Calculated properties

MoBr4* dissociation to MoBr3* + Br* on C2H5/Mo(110) with 3.6 C2H5 species/nm², A = 1.12 nm² by RPBE//rev-vdW-DF2 (remark: an adsorbed state may be short-lived; the saddle has no imaginary mode on a rigid slab; an earlier saddle may be higher; further bonds break past the saddle) -> transition-state energy relative to the adsorbed reactant 0.15 eV
(101) face of α-cristobalite (SiO2) bearing 4.9 single silanols (≡Si–OH) per square nanometre, reaction O-H* + SiF4 → O-SiF3* + HF (first ligand exchange), simulation cell of area 1.63 nm² by transition-state theory on r²SCAN+rVV10 (remark: this method missed its lab check on barriers) -> decadic logarithm of the rate of passage over the barrier (s⁻¹ per empty site) starting from gas at 1 Torr and 100 °C -5.3, decadic logarithm of the rate of passage over the barrier (s⁻¹ per empty site) starting from gas at 1 Torr and 200 °C -4.1, decadic logarithm of the rate of passage over the barrier (s⁻¹ per empty site) starting from gas at 1 Torr and 300 °C -3.3, decadic logarithm of the rate of passage over the barrier (s⁻¹ per empty site) starting from gas at 1 Torr and 400 °C -2.7, log10 of the rate constant (s⁻¹) for reaction from the adsorbed state at 100 °C 1.3, log10 of the rate constant (s⁻¹) for reaction from the adsorbed state at 200 °C 3.3
V-doped 4H-SiC (P6₃mc, 1.3×10²¹ cm⁻³, 2.78% of C sites substituted), ordered neutral dopants, h site next to 4 Si, undoped-host r2SCAN lattice, site symmetry Cs, no SOC by TASK on r²SCAN geometries (remark: not checked against measurements; another form is close in energy, and other methods may prefer it) -> calculated average energy above EV of the second-lowest majority-spin defect band in the gap 0.70 eV, calculated second-lowest majority-spin gap impurity band minimum relative to the VBM 0.51 eV, calculated top of the second-lowest majority-spin impurity band in the band gap, measured from the valence-band maximum 0.95 eV, filling fraction of the second-lowest in-gap impurity band in the majority-spin channel 100 %, share on V of the second-lowest majority-spin impurity band in the gap 51 %, projected weight on the vanadium dopant's neighbours of the second-lowest majority-spin impurity band in the band gap 18 %
clean amorphous HfO2, S atom (in SH; bonded to H, and to Hf of the surface; accepting an H bond from O) of reacted H2S (split into SH (on Hf) and H (on O)), surface coverage 0.84 nm⁻² by r²SCAN ΔSCF on r²SCAN+rVV10 geometries (remark: its lab check passed, but had no case like this; one small patch, and a learned potential made the glass; other products may be lower) -> EB(S 2p3/2) (adsorbate-free surface E_vac = 0, calibrated to one experimental line) 166.90 eV
(10-11) Re surface [P6_3/mmc], Re atom 2.05 Å beneath the top atom of a relaxed 1×1 slab, 16.8 Å thick, cleaved across a 1.75 Å interlayer gap by DFT (r2SCAN) (remark: in r2SCAN the structure is unstable, or nearly so, even before it's strained) -> outward relaxation relative to the bulk-terminated position -0.01 Å, lateral atomic relaxation from the bulk-truncated position 0.01 Å, Bader charge 0.06 e, nearest-neighbour Re-Re distance 2.676 Å
amorphous indium zinc oxide with an atomic In:Zn ratio of 2:1, O atom (bonded to 2 In and 2 Zn; 3.24 Å from the defect) at an O vacancy holding one H (charge -1; as H on metal; the missing O was bonded to 3 In; nearest metals In at 1.8 Å, In at 2.0 Å, In at 3.0 Å, In at 3.5 Å and Zn at 3.5 Å) by LAK on r²SCAN geometries (remark: such values missed their lab check; a learned potential made the glass; it may ionize in a larger cell; metals trap two of the electrons, and in HSE06 such forms are almost never as stable as charge +1; includes a lasting rearrangement of the glass) -> ¹⁷O QCC (C_Q) 2.12 MHz
(110)-oriented Si slab with one Si-H bond per top atom, to which 2.4 HF per nm² is then added, recoil ejection of H from the surface, momentum imparted along the outward normal to H lying 0.70 Å below the uppermost atom and held to the surface by 1 H-Si bond, 1.25 nm² surface cell at 0 K by r²SCAN+rVV10 on r²SCAN geometries (remark: the same calculation in r2SCAN missed its lab check on differences between elements' cohesive energies) -> unrelaxed binding energy of H (cost of removal as a neutral atom, all atoms fixed) 3.65 eV
solid Zr(C20H29)(C7H7) (C20H29 has SMILES c1c(C2CCCC2)c[c-](C2CCCC2)c1C1CCCC1, C7H7 has SMILES C1=CC=C[CH-]C=C1), molecular crystal, space group Pna21, 8 formula units per primitive cell, an ordered model of a disordered crystal by r²SCAN+rVV10//rev-vdW-DF2 (remark: the same calculation in rev-vdW-DF2 missed its lab check on differences between like compounds) -> E_sub (no ZPE or thermal corrections) 174.8 kJ/mol, sublimation enthalpy at 298 K from the static energy with a −2RT correction 169.8 kJ/mol